First-principles data

Task: estimate the PBEsol on HSE06 geometries result for Ta on Ga's site in zinc-blende GaAs in F-43m (charge 0, spin 1, about Td symmetry, nucleus: Ta with 4 As at 2.52 Å, part of the defect and with the most spin) (remark: transition-metal guests' couplings missed their lab check; the orbital term is left out, and may be large; the isotropic part lacks core polarization).
Answer: dipolar hyperfine coupling constant of ¹⁸¹Ta (T in A∥ = a_iso + 2T) 0.00 MHz